Simulation summary

BiClO3Se in #62; r2SCAN (remark: without LO-TO splitting); ω_max(Γ) 833 cm^-1